inward hopping of N at the Al termination of Al3Ti(110), most weakly bound N adatom at a coverage of 5.7 atoms/nm² (4 per cell), the rest remaining adsorbed, from its most stable surface site to its most stable subsurface site within 2.15 Å of the surface by RPBE + harmonic transition-state theory on rescaled rev-vdW-DF2 geometries and vibrations (remark: not checked against measurements) -> log₁₀ rate constant (s⁻¹) at 200 °C 8.7, log₁₀ rate constant (s⁻¹) at 300 °C 9.4, log₁₀ rate constant (s⁻¹) at 400 °C 9.9
a-Y2Si2O7, reaction Y-O + NH3 → Y-NH2 + H-O of one molecule with one Y-O bond, for cleavage of one typical Y–O bond of length 2.3 Å, Y center bound to 7 O, departing O bound to 1 Si and 3 Y, angles at O of 98°, 105° and 129° to the bond by transition-state theory on r²SCAN+rVV10 (remark: not checked against measurements; a learned potential made the glass; other bonds change too; the search is unsure in glasses with a metal; the attacked bond doesn't fully break; no tunnelling or back reaction) -> log10 of the rate constant in s⁻¹ from the pre-reaction complex at 400 °C -5.4, log10 of the reaction rate per bond in s⁻¹ at 400 °C, in equilibrium with the gas at 1 bar -13.3, log10 of the rate constant in s⁻¹ from the pre-reaction complex at 900 °C 2.4, log10 of the reaction rate per bond in s⁻¹ at 900 °C, in equilibrium with the gas at 1 bar -5.4